compound; system; method; remark; chlorine–tantalum bond length [Å]; d(Cl–Al_surf) [Å]; z coordinate relative to the highest non-hydrogen atom of the slab without adsorbate [Å]
clean (10-10)-oriented AlN surface; "Cl atom (in Cl4Ta; bonded to Ta, and to Al of the surface; one of 3 alike) of reacted TaCl5 (split into Cl4Ta (on Al and N) and Cl (on Al)), θ = 1.08 nm⁻²"; r²SCAN+rVV10; other products may be lower; 2.64; 2.19; 2.1